Q: What does HSE06 hybrid DFT give for interstitial Al in monoclinic As2Se3 [P21/c]?
A: The r_min(Al–Se), charge state q = -1 is 2.36 angstrom.

Q: What does PBEsol (partly with r2SCAN force constants) + T-matrix and Boltzmann transport give for the As interstitial (As_i) in m-hafnium(IV) oxide (charge +3, no free-carrier scattering, 1e20 defects/cm³, averaged over directions) (remark: the same calculation in r2SCAN missed its lab check on dopants that give free carriers; the defect's scattering is probably a little low; the host's anharmonic force constants fit less well than usual)?
A: The loss of lattice thermal conductivity (LTC) at 300 K is 28 % and the defect contribution to the thermal resistivity at 300 K is 29 m K/kW.

Task: estimate the r2SCAN meta-GGA result for Ag_i diffusion in cubic NiSi2 (nickel disilicide) [Fm-3m].
Answer: net Bader charge of the Ag atom in the transition state -0.27 e, local magnetic moment on Ag in the transition state 0 μ_B, saddle-point relaxation volume 22.7 Å3, closest Ag-Si contact in the saddle-point configuration 2.39 angstrom and closest Ag-Ni contact in the saddle-point configuration 2.52 angstrom

Task: estimate the PBEsol ΔSCF on HSE06 geometries result for a Ge atom (bonded to 2 Si at 2.40 to 2.45 Å and 1 Ge at 2.48 Å; 0.0 Å from the defect's centre; 1.0 Å into the Si0.75Ge0.25 from the interface) at a Ge dangling bond (backed by two Si and one Ge) (charge -1; 1.0 Å into the Si0.75Ge0.25 from the interface) in a stack of SiO2 on strain-free, (001)-oriented Si0.75Ge0.25 (remark: atoms' shifts narrowly missed their lab check; one small model of the interface; the alloy is an ordered stand-in).
Answer: Ge 2p CLS vs. the same atom with the defect absent -1.13 eV, ΔE_B^initial(Ge 2p) vs. the same atom without the defect -1.00 eV and core-hole screening contribution to the Ge 2p shift with respect to the same atom in the absence of the defect -0.13 eV

Q: What does r2SCAN+rVV10 give for EtOH adsorbed on GaN(10-10), with one NH2 on each top Ga and one H on each top N (coverage 1.01 per nm², intact) (remark: not checked against measurements)?
A: The adsorption energy (negative if bound) is -0.72 eV.

Task: estimate the r2SCAN+rVV10 result for adatom–rest-atom Si(111)(2×2) dosed from the pristine state to 2.0 adsorbed HBr per nm² (1.53 nm² cell) (remark: a rebuilt layer, which a real surface needn't reach).
Answer: initial-state mean Bader charge of the surface silicon atoms that go on to bond 1 added Br 0.13 e, mean atoms-in-molecules (AIM) Bader charge after the modification for surface Si having 1 added Br in its coordination shell 0.69 e, mean d(Si–Si) of intact back bonds, pre-modification, surface Si receiving 1 added Br 2.458 angstrom and d_bb(Si–Si), mean over intact back bonds, after modification, surface Si bonded to 1 added Br 2.474 angstrom

Q: What does optB88-vdW//rev-vdW-DF2 give for CH3 on EtCp-precovered (1.9 nm⁻²) Co/Si-terminated CoSi(100) (1.56 nm² cell) (remark: the same calculation in rev-vdW-DF2 missed its lab check on clean surfaces; the clean surface's cell may differ in width)?
A: The coverage-induced change in adsorption energy from the clean surface (positive if weaker) is 0.03 eV.

Task: estimate the r2SCAN+rVV10 + transition-state theory with a kT/h prefactor result for an N dangling bond (backed by three Ga) near the interface of HfO2 on GaN(0001) (1.2 Å into the GaN from interface 2, the N face, (000-1), of GaN against HfO2, total charge 0, reaction: N• + H2 → N-H + H) (remark: one path at one site in one model; the released atom ends up bonded, not free; not checked against measurements).
Answer: log10 of the forward rate constant (s⁻¹) from the ZPE-corrected barrier at 125 °C 10.9 and log10 of the forward rate constant (s⁻¹) from the ZPE-corrected barrier at 400 °C 12.0

Task: estimate the r2SCAN meta-GGA result for GaN in the flat-layer P6_3/mmc-type hexagonal structure (planarity imposed), with Be on 12.5% and Sn on 12.5% of cation sites (stress-free, one quasi-random Ga36Be6Sn6N48 cell) (remark: not checked against measurements).
Answer: total energy difference with respect to the wurtzite phase 413.1 meV per formula unit

Q: What does HSE06 on r2SCAN geometries give for an O atom (neighbours Ga at 1.87 Å (which has 4 O), Zn at 1.89 Å (3 O), Zn at 1.92 Å (3 O); 2.69 Å from the defect) at an O vacancy holding one H (charge +1; as H on metal; the missing O was bonded to 1 Ga and 2 Zn; nearest metals Ga at 1.8 Å, Zn at 1.9 Å, Zn at 2.4 Å, Zn at 3.3 Å and Zn at 3.4 Å) in a-Ga-Zn-O (cation ratio Ga:Zn = 1:2) (remark: such values missed their lab check; a learned potential made the glass)?
A: The ¹⁷O NMR quadrupolar coupling parameter C_Q is 5.73 MHz and the quadrupolar asymmetry is 0.46.

Task: estimate the ωB97M-V//ωB97X-D3(BJ) result for the reactant complex of the gas-phase abstraction IrH(PF3)4 + Cl → Ir(PF3)4 + HCl (doublet) (remark: not checked against measurements; strong spin-orbit coupling is left out).
Answer: H − H(separated reactants) at 298 K -107.2 kJ/mol

Q: What does TASK give for an O vacancy near the interface of orthorhombic Hf0.5Zr0.5O2(100) on amorphous Al2O3 (3.3 Å into the orthorhombic Hf0.5Zr0.5O2 from interface 1, at a site bonded to 1 Hf + 2 Zr) (remark: one site in one model; the same calculation in HSE06 missed its lab check)?
A: The disproportionation energy U_eff for 2 D^q → D^(q+1) + D^(q−1), q = +1 is 0.54 eV, the disproportionation energy U_eff for 2 D^q → D^(q+1) + D^(q−1), q = 0 is 0.91 eV and the disproportionation energy U_eff for 2 D^q → D^(q+1) + D^(q−1), q = -1 is 0.08 eV.

Task: estimate the TASK result for H-decorated O vacancy near the interface of amorphous HfO2 on amorphous Al2O3 (5.0 Å into the amorphous Al2O3 from interface 1) (remark: one site in one model; a metastable level in HSE06; the same calculation in HSE06 missed its lab check).
Answer: Fermi level above the amorphous HfO2 VBM at which charge states +1 and 0 have equal formation energy 4.23 eV and Fermi level above the amorphous HfO2 VBM at which charge states 0 and -1 have equal formation energy 4.42 eV

Q: What does binary-encounter-Bethe (BEB) theory on G0W0 levels//ωB97X-D3(BJ) give for gaseous WCl5(NEtMe) (name: pentachloro(ethylmethylamido)tungsten) (remark: not checked against measurements)?
A: The total ionisation cross section σ_ion for 70 eV electrons is 33.7 Å², the total ionisation cross section σ_ion for 100 eV electrons is 32.4 Å², the total ionisation cross section σ_ion for 200 eV electrons is 25.2 Å², the total ionisation cross section σ_ion for 500 eV electrons is 14.5 Å² and the total ionisation cross section σ_ion for 1000 eV electrons is 8.72 Å².

Q: What does DFT (PBEsol) give for Nb_4 on clean GaAs(110) (lowest form found, unreacted with the surface) (remark: the same calculation in r2SCAN+rVV10 missed its lab check; an atom lies within the surface; a much lower form counts as reacted only by a slightly stretched bond; a larger cell may hold a lower, longer shape; rests on an intact structure that is metastable against reacting with the surface; the flat form isn't level)?
A: The detachment energy of one atom to an isolated adatom is 0.22 eV.

Q: What does r2SCAN-D4/SMD//B3LYP-D4 give for the aqueous cleavage of the Si-O bond of Si(CH2Cl)(CH3)2-OSiH3 (a cluster model of a silylated oxide or low-k film) by F⁻ (3 further explicit waters, etchant at 1 mol/L, associative path) (remark: this method missed its lab check; the change with temperature is unreliable)?
A: The base-10 logarithm of the per-bond Eyring rate in s⁻¹ at 80 °C and an etchant concentration of 1 mol L⁻¹ is -0.7.

Q: What does optB88-vdW on rev-vdW-DF2 geometries give for an ordered monolayer of the thiol C12H10S (R-SH → RS* + H*, R = biphenyl-4-yl, H* on a surface anion) on clean rutile SnO2(110) (3.11 molecules per nm², 2 per cell) (remark: not checked against measurements; sensitive to the slab's thickness)?
A: The per-molecule reaction energy ΔE_r (from the uncoated surface and gaseous reactant, ΔE_r < 0 favorable) is -2.65 eV.

Q: What does r2SCAN meta-GGA give for a Zn atom (bonded to 4 O; 2.80 Å from the defect) at interstitial H (charge +1; as a hydroxyl; nearest metals Zn at 2.4 Å, In at 2.6 Å, In at 2.7 Å, In at 2.8 Å and Zn at 2.8 Å) in a-In-Zn-O (cation ratio In:Zn = 5:1) (remark: not checked against measurements; a learned potential made the glass; without the cell's charged background, about 0.2 eV higher per unit of positive charge; with the core hole its sign may differ)?
A: The Zn 1s binding energy shift in the initial-state approximation, relative to the Zn mean in the pristine film is -0.08 eV and the initial-state zinc 1s core-electron binding energy minus that of the same atom without the defect is 0.03 eV.

Task: estimate the r2SCAN on r2SCAN+rVV10 geometries result for a surface O atom (bonded to H and Zn, and to Sn of the adsorbate; donating an H bond to O; 0.1 Å below the adsorbate-free surface's top heavy atom; one of 2 alike) beside the adsorbed product of the step O-H* + Sn(NMe2)4 → O-Sn(NMe2)3* + HNMe2 on wurtzite ZnO(10-10) hydroxylated to 3.0 terminal and 3.0 bridging OH plus 3.0 adsorbed H2O per nm² (coverage 0.75 per nm²) (remark: the product may have lower forms).
Answer: ground-state Bader charge of O -1.30 e, net Bader charge of the core-ionized oxygen atom, core-hole charge included -0.83 e and spread of the O 1s initial-state shifts across like atoms (highest minus lowest) 0.09 eV

Task: estimate the r2SCAN meta-GGA result for the V_Si–P complex in tetragonal MoSi2 (moly disilicide) [I4/mmm] (P next to 5 Mo and 9 Si) (remark: rough, from a coarse k-mesh).
Answer: defect relaxation volume -0.7 Å3

Q: What does optB88-vdW//rev-vdW-DF2 give for SiH2Cl2* → SiHCl2* + H* on the Si-terminated CoSi2(111) surface with 0.7 iPr-DAD/nm² preadsorbed (1.49 nm² cell, iPr-dad: 1,4-diisopropyl-1,4-diazabutadiene) (remark: the same calculation in rev-vdW-DF2 missed its lab check on clean surfaces' barriers; the saddle is mainly another motion than the bond's breaking)?
A: The forward barrier E_a,fwd, referenced to the adsorbed reactant is 0.44 eV, the reverse barrier referenced to the products adsorbed separately is 1.43 eV and the transition-state energy referenced to the vapour-phase reactant is -0.12 eV.

Q: What does r2SCAN+rVV10 give for the reaction Si-O + H2S → Si-SH + H-O of one molecule with one Si-O bond in glassy HfSiO4 (at one 1.63 Å bond picked for a low transition state, with the attacked Si bonded to 4 O, and the leaving O to 1 Si and 1 Hf at an angle of 121° to the bond) (remark: not checked against measurements; a learned potential made the glass; other bonds change too; the search is unsure in glasses with a metal)?
A: The encounter complex energy relative to the infinitely separated molecule and glass is -0.62 eV.

Task: estimate the r2SCAN+rVV10 result for a top Pb atom (originally bonded to 7 F) carrying 1 py (py = pyridine) on β-PbF2(111) (1.35 nm² cell).
Answer: Pb Bader charge 1.59 e, total Bader charge on the ligands 0.06 e, outward movement of the Pb atom 0.03 angstrom, bond length from the Pb atom to its nearest bonded surface atom 2.46 angstrom and no. of Pb-surface bonds left 4

Task: estimate the ωB97X-D3(BJ) result for the gas-phase oxidative addition Ir(hfac)(CO)2 + SiH2Cl2 → IrH(SiHCl2)(hfac)(CO)2 (hfac: hexafluoroacetylacetonate).
Answer: change in entropy from reactants to products at 298 K and 1 bar -160.9 J/(mol K) and ZPE contribution to the enthalpy of reaction 2.4 kJ/mol